Calculated properties

Task: estimate the DD-PBE0 result for copper aluminum telluride (CuAlTe2) [#6] (at 1.5 GPa).
Answer: theoretical smallest direct gap 1.369 eV
In the lab, CuAlTe2 (I-42d) at ambient pressure shows a band gap of 2.06 eV.